Si4CGe3 (space group P3m1, #156), (11-20) slab, 5.5 Å thick | DFT-PBEsol | work function 4.79 eV
ScPd5Zn4 (space group P4/mmm, #123), (101) slab, 9.3 Å thick | DFT-r2SCAN | work function 4.16 eV
Zr4Ag (space group I4/mmm), (101) surface, 9.4 Å film | MS-PBEl | work function 3.27 eV
monoclinic CeNbO4, (010) slab, 5.6 Å thick | PBEsol+SOC | work function 3.76 eV
Rb2HgGeSe4 (space group I-42m, #121), (001) slab, 10.4 Å thick | DFT-r2SCAN | work function 5.35 eV
TiSn2TaS8 (space group P2/m), sheet, 3 layers | HSEsol (remark: doubtful) | work function 5.80 eV
CrMnSe4, ultrathin sheet | DFT-r2SCAN | work function 5.90 eV
V4Cr5 (space group I4/mmm, #139), (110) slab, 18.3 Å thick | HISS | work function 4.96 eV
Pt3GeBi5, (10-10) slab, ≈11-Å-thick layer with the outermost Bi substituted by Sb, indices in the ordered crystal's lattice basis | HISS+SOC (remark: doubtful: this k-mesh is coarse for a metal) | work function 4.80 eV
LaIrSbO6 (space group P312, #149), (11-20) slab, 7.9 Å thick | DFT-r2SCAN | work function 5.31 eV
ordered NbW0.5Mo0.5 (space group Fm-3m, #225), (110) slab, 9.0 Å thick | DFT-HSE06 | work function 4.63 eV
MgYPdAg (space group F-43m, #216), (110) slab, 16.8 Å thick | DFT-r2SCAN | work function 3.36 eV
Au3Ag2Sn2 (space group C2/m, #12), (110) slab, 7.6 Å thick | DFT-HSE06 (remark: doubtful: the cells may differ in a second way, such as a distortion that only some of them made, so their differences needn't come from the stated change) | work function 4.44 eV
Fe6Ga (space group R-3m), (0001) surface, 11.4 Å film | DFT-r2SCAN | work function 3.73 eV
NiAs-type PdTe, (11-20) slab, 8.3 Å thick | DFT-PBEsol | work function 4.78 eV
Ru3NiAl6 (space group Amm2, #38), (010) slab, 8.6 Å thick | DFT-PBEsol | work function 4.74 eV
NbW2S3Te3 (space group Cm, #8), ultrathin sheet, thickness of 3 layers | rev-vdW-DF2 (remark: doubtful) | work function 4.99 eV
ordered Ta0.5Nb0.5Mo (space group P4/mmm, #123), (110) slab, 9.0 Å thick | rMS-RPBEl | work function 4.38 eV
IrPt (space group P4/nmm), (100) surface, 6.8 Å film | HISS+SOC | work function 4.86 eV
Mg3ZnAl (space group C2/m, #12), (110) slab, 8.3 Å thick | DFT-r2SCAN | work function 3.55 eV
Ag4CuIn (space group P4/mmm, #123), (110) slab, 4.2 Å thick | DFT-r2SCAN | work function 4.36 eV
Ti13Ni2 (space group P-1, #2), (010) slab, 12.8 Å thick | vdW-DF2 | work function 3.75 eV
Y3ScIr4 (space group P4/mmm, #123), (110) slab, 6.9 Å thick | DFT-r2SCAN | work function 3.88 eV
Fe2Ir5Ni2 (space group C2/m, #12), (001) slab, 11.1 Å thick | DFT (LDA) (remark: not the ground state) | work function 4.87 eV